Calculated properties

Crystal & System & Method & Remark & Area-normalised count of contacts from film zirconium to electrode titanium [per nm²] & Minimum Zr(film)–Ti(electrode) interatomic distance d_min [Å] & Average Zr(film)–Ti(electrode) contact distance [Å] \\
\hline
short-circuited TiN(111)/Hf0.5Zr0.5O2(001)/TiN(111) capacitor with a polar Pca2_1 film and Ti-terminated electrodes & 8 cation planes thick, ordered alloy, rock-salt TiN strained to fit the film, abrupt single-domain model, polarization counted from cubic fluorite, with Nb in place of all the outermost cations and 1/2 O added for each outermost cation at its top interface, polarized away from the top interface, at the interface that the polarization points toward & r2SCAN+rVV10 & not checked against measurements; the film became distorted at an interface; the film reconstructed here & 13.9 & 2.90 & 3.38 \\
short-circuited TiB2(0001)/ZrO2(001)/TiB2(0001) capacitor with a polar Pca2_1 film and B-terminated electrodes & 8 cation planes thick, AlB2-type TiB2 strained to fit the film, abrupt single-domain model, polarization counted from cubic fluorite, at the interface that the polarization points toward & r2SCAN+rVV10 & not checked against measurements; the film reconstructed here & 5.0 & 3.56 & 3.75 \\